DFT results

formula	case	functional	remark	result
aqueous-phase scission of the boron–nitrogen bond in B(OH)2-NHSiH3 (a molecular model for SiBN) by the F⁻ ion	3 added explicit waters, c(etchant) = 1 mol/L, associative path instead of the lowest path located	PBE0-D3(BJ)/SMD//B3LYP-D4	this method missed its lab check	Gibbs energy barrier at 25 °C (largest rise from the reactants or any minimum reached first) 77.3 kJ/mol
the aqueous cleavage of the Si-O bond of Si(OH)2-O in the ring Si(OH)2O(SiH2O)4 (a cluster model of SiO2) by acid hydrolysis with H3O⁺	3 further explicit waters, etchant at 1 mol/L, associative path	PBE0-D3(BJ)/SMD//B3LYP-D4	this method missed its lab check; probably too high, as the hydronium must stay beside the bond	Gibbs energy barrier at 25 °C (largest rise from the reactants or any minimum reached first) 86.3 kJ/mol; log10 of the Eyring rate per bond in s⁻¹ (25 °C, 1 mol/L of etchant) -2.3
aqueous cleavage of the Si-O bond of SiH2(OSiH3)-OSiH3 (a cluster model of hydrogen silsesquioxane) by acid hydrolysis with H3O⁺	extra explicit waters: 3, etchant: 1 M, mechanism: associative	PBE0-D3(BJ)/SMD//B3LYP-D4	this method missed its lab check; probably too high, as the hydronium must stay beside the bond	Gibbs energy barrier at 25 °C (largest rise from the reactants or any minimum reached first) 79.6 kJ/mol; log10 of the Eyring rate per bond in s⁻¹ (25 °C, 1 mol/L of etchant) -1.1
Si-N bond-breaking reaction in wet etching of silicon nitride by aqueous F⁻ (cluster model Si(NHSiH3)(OH)2-NHSiH3)	extra explicit waters: 3, etchant: 1 M, mechanism: associative	LC-ωPBE-D3(BJ)/SMD//B3LYP-D4	this method missed its lab check; ωB97M-V's Si-N barriers are far below those from measured etch rates	Gibbs energy barrier at 25 °C (largest rise from the reactants or any minimum reached first) 70.8 kJ/mol; log10 of the Eyring rate per bond in s⁻¹ (25 °C, 1 mol/L of etchant) 0.4